## (11-20) Cu4NiPtCo2 surface [P3m1], 3.8 Å slab
HISS results
computed E_gap: 0.00 eV

## HgCd4Se5 [I-4m2]
mBEEF results
computed E_gap: 0.77 eV